Computed values

Calculations on intact adsorbed HfCp(NMe2)3 on SiO2 (amorphous, 4.1 surface OH per nm²) (coverage 0.69 per nm²) with r2SCAN on r2SCAN+rVV10 geometries (remark: one small patch, and a learned potential made the glass; the surface is metastable, as it has a lower form; at best metastable, as a reacted form is lower) yield a shift of the vacuum level by the adsorbate (relative to the adsorbate-free surface) of -0.83 eV.
Calculations on intact adsorbed SiMe3(NMe2) on HfO2 (amorphous, 6.7 surface OH per nm²) (coverage 0.84 per nm²) with r2SCAN on r2SCAN+rVV10 geometries (remark: one small patch, and a learned potential made the glass) yield a shift of the vacuum level by the adsorbate (relative to the adsorbate-free surface) of -0.32 eV.
Calculations on intact adsorbed HCOOH on hydroxylated α-Al2O3(0001) termination with 15.3 μ-OH/nm² (coverage 0.73 per nm²) with r2SCAN on r2SCAN+rVV10 geometries yield a shift of the vacuum level by the adsorbate (relative to the adsorbate-free surface) of 0.22 eV.